Simulation summary

Compound; Space group; Theory; Calculated minimum direct band gap [eV]; Calculated band gap including spin-orbit coupling [eV]
CuBaH₃; No. 36; DFT-HSE06; 2.44; 2.44